Calculated properties

r2SCAN+rVV10 run on Mn16PbGe (C2/m) finished: calculated VBM–CBM gap = 0.0 eV
HSE06 run on NaInTiF6 (P312) finished: calculated VBM–CBM gap = 3.3 eV